Computed values

- MgYCuAsP (Cm, no. 8): MS-PBEl enthalpy of formation -0.90 eV per atom
- RuCu₄ (R-3m, no. 166): GGA-PBEsol atomic volume 11.9 A^3/atom